Within r²SCAN+rVV10, (0001)-oriented wurtzite Zn0.67Mg0.33O between short-circuited hafnium-terminated HfN(111) electrodes (8 cation planes thick, ordered alloy with zigzag chains of the rarer cation, rock-salt HfN strained to fit the film, single domain, at the interface that the polarization points toward) (remark: not checked against measurements; an interface reacted) is found to have an areal density of contacts from the film's O to the electrode's Hf of 33.0 per nm², a shortest length of contacts from the film's O to the electrode's Hf of 2.17 Å, a mean length of contacts from the film's O to the electrode's Hf of 2.19 Å, an areal density of contacts from the film's Zn to the electrode's Hf of 7.3 per nm², a shortest length of contacts from the film's Zn to the electrode's Hf of 3.52 Å and a mean length of contacts from the film's Zn to the electrode's Hf of 3.52 Å.